Computed values

| Formula | Space group | Functional | Result |
|---|---|---|---|
| Mg₂SSe | R3̄m | GW (G₀W₀@r²SCAN) | calculated minimum vertical gap between the valence and conduction bands 4.59 eV; quasiparticle weight at the valence band maximum 0.80; quasiparticle weight at the conduction band minimum 0.82; calculated band gap including spin-orbit coupling 3.74 eV; calculated spin-orbit-corrected direct band-gap energy 4.47 eV |
| Ag₃F₈Fe | P1 | HSE06 | calculated minimum vertical gap between the valence and conduction bands 1.07 eV |
| C₁₈H₂₀O₈P₂Pb | C2 | HSE06 | calculated minimum vertical gap between the valence and conduction bands 5.17 eV; calculated band gap including spin-orbit coupling 5.15 eV; calculated spin-orbit-corrected direct band-gap energy 5.17 eV |
| Cl₆NaTl₂Y | P2₁/c | r²SCAN+rVV10 | calculated minimum vertical gap between the valence and conduction bands 4.73 eV; calculated band gap including spin-orbit coupling 4.31 eV |